According to DFT-r2SCAN, a monolayer of GeS isostructural with SnS (at +4% strain along the zigzag axis with the other axis held, in a form with the polar displacement turned along the zigzag axis, on the polar form's lattice) (remark: not checked against measurements) has an E_tot w.r.t. the polar form of 869.47 meV per 4-atom cell. According to r2SCAN+rVV10, a monolayer of GeSe isostructural with SnS (in a form with the cell's two metals shifted opposite ways, on the polar form's lattice) (remark: not checked against measurements; the gap closes away from the polar form, so it's sensitive to the k-mesh) has an E_tot w.r.t. the polar form of 221.84 meV per 4-atom cell.